Simulation summary

## NiSO4·H2O (space group C2/c)
r2SCAN+rVV10 results
total magnetic moment per atom: 0.00 μB/atom

## K2As (space group R-3m)
HSE06 results
volume: 34.2 Å^3/atom

## AsSeS (space group P21/c)
r2SCAN+D4 results
total magnetic moment per atom: 0.00 μB/atom

## LiCo2O3 (space group P-3m1)
r2SCAN+U+rVV10 results
theoretical band-gap energy: 0.00 eV

## Lu2O2(SO3) (space group Cc)
r2SCAN results
ρ_calc: 7.84 g/cm^3
formation energy with respect to competing phases: 108 meV per atom
cohesive energy per atom: 6.09 eV/atom

## LuZnPS (space group P63mc)
HSE06 results
theoretical band-gap energy: 1.73 eV

## Fe3Al2Si3 (space group P-1)
r2SCAN results
E_form: -0.29 eV/atom

## Ta3Nb4V (space group Im-3m)
r2SCAN results
compression modulus: 178 GPa

## Cs2LuAlO4 (space group P21)
r2SCAN results
optical dielectric constant calculated with r2SCAN: 3.10

## MnCoGe (space group Pnma), metal: Mg, role: anode
r2SCAN results
mean Mg half-cell voltage on discharge to 0.05 V: 0.15 V
Mg storage capacity down to 0.05 V: 575 mAh/g
volumetric change when discharged against magnesium to a 0.05 V cut-off: 126 %

## ZrMnAs (space group Pnma)
r2SCAN results
volume: 16.6 Å^3/atom

## Rb2BaMo2O8 (space group R-3m)
r2SCAN results
total magnetic moment per atom: 0.00 μB/atom

## Cs2CuSb (space group Cmcm)
r2SCAN+rVV10 results
ρ_calc: 4.80 g/cm^3
formation energy with respect to competing phases: 45 meV per atom
cohesive energy per atom: 2.54 eV/atom

## MnRuP (space group Pnma)
r2SCAN results
ρ_calc: 7.67 g/cm^3
formation energy with respect to competing phases: -162 meV per atom
cohesive energy per atom: 4.98 eV/atom
DOS at EF: 0.05 per eV per atom

## Pt2CuAl (space group Fm-3m)
r2SCAN results
ρ_calc: 14.50 g/cm^3
cohesive energy per atom: 5.42 eV/atom
DOS at EF: 0.45 per eV per atom

## CdGaF5 (space group Immm)
r2SCAN results
theoretical band-gap energy: 4.71 eV

## NaSrAgC4 (space group R3m)
r2SCAN results
volume: 21.1 Å^3/atom

## YPdSn (space group Pnma)
r2SCAN results
volume: 22.1 Å^3/atom

## Hf4B2O (space group R-3m)
r2SCAN results
ρ_calc: 12.63 g/cm^3
cohesive energy per atom: 7.02 eV/atom
DOS at EF: 0.567 per eV per atom

## CdAlCl4 (space group P-1)
HSE06 results
theoretical band-gap energy: 3.85 eV

## double perovskite Ba2NiOsO6
r2SCAN results
ρ_calc: 7.93 g/cm^3
formation energy with respect to competing phases: -18 meV per atom
cohesive energy per atom: 5.45 eV/atom
DOS at EF: 0.62 per eV per atom

## Pt5CuGa2 (space group I4/mmm)
r2SCAN results
compression modulus: 227 GPa

## VRuP (space group P-62m)
r2SCAN results
E_form: -0.77 eV/atom

## Rb4PtCrSe4 (space group P21)
PBE results
ρ_calc: 4.72 g/cm^3
formation energy with respect to competing phases: 55 meV per atom
cohesive energy per atom: 3.15 eV/atom

## LaScOS2 (space group P21/m)
r2SCAN+rVV10 results
E_form: -2.95 eV/atom

## Rb2Sc2SnSe5 (space group P21/m)
HSE06 results
theoretical minimum direct band gap: 1.68 eV

## CaUN2 (space group R-3m)
r2SCAN results
theoretical band-gap energy: 0.00 eV

## LaRh2As2 (space group I4/mmm)
r2SCAN results
shear modulus of elasticity: 22 GPa
Young's modulus (Y): 62 GPa

## Ba3LaCrTc3O12 (space group Pmm2)
r2SCAN+U results
total magnetic moment per atom: 0.00 μB/atom

## Tl2CaO2 (space group P-3m1)
r2SCAN+rVV10 results
total magnetic moment per atom: 0.00 μB/atom

## CoF4 (space group P21/c)
r2SCAN+U results
remark: the magnetic order is undecided
maximum on-site magnetic moment: 2.29 μB
saturation magnetic polarisation Js: 0.00 T
min(E_non-FM) − EFM: -0.3 meV per magnetic atom

## LaPt3B2 (space group P6/mmm)
r2SCAN results
ρ_calc: 14.05 g/cm^3
formation energy with respect to competing phases: 267 meV per atom
cohesive energy per atom: 6.15 eV/atom
DOS at EF: 0.48 per eV per atom